First-principles data

Compound	Space group	Theory	Hyperbolic spectral bandwidth Δ(ħω) [eV]	Average interband ε₂ between 800 and 2500 nm
Sr2Zn2Ga	C2/c	r²SCAN	0.00	44
Ca4ScZn5	P4/mmm	r²SCAN	0.00	20
Ti2CBi	R-3m	r²SCAN	0.00	33
BaAg2Sn2	P4/nmm	r²SCAN	0.00	24
Ta8Co	I4/mmm	r²SCAN	0.00	50
Ru4Rh4Pt	I4/mmm	r²SCAN	0.00	130
YNi4Al	Cmmm	r²SCAN	0.00	45
Mg4Pt2In3	C2/m	r²SCAN	0.00	47